Simulation summary

We ran r²SCAN+rVV10 on a surface Al atom (bonded to 6 Ru and 3 Al, and to Sn of the adsorbate; 0.1 Å below the adsorbate-free surface's top heavy atom; one of 2 alike) beside intact adsorbed Sn(NMe2)4 on bare RuAl(110) (coverage 1.00 per nm²) (remark: partly dissociated, with a bond stretched by over 18%; at best metastable, as a reacted form is lower) and found that its shortest Al–Ru bond length is 2.46 angstrom, its max. Al-Ru bond distance is 2.62 angstrom, its lower end of the Al–Al bond-length range is 2.81 angstrom, its maximum bond distance r_max(Al–Al) is 2.93 angstrom and its interatomic distance of the Al-Sn bond (substrate to adsorbate) is 2.89 angstrom.